Q: What does r²SCAN give for Ge1 Pt2 Rh1 (space group Fmmm)?
A: The minimum unscreened plasma energy over polarizations is 2.79 eV, the lowest bulk plasmon energy is 20.98 eV and the spectral extent of optical hyperbolicity is 0.00 eV.

Q: What does r²SCAN give for K2PtNpO6 (space group I4/mmm)?
A: The minimum unscreened plasma energy over polarizations is 0.25 eV.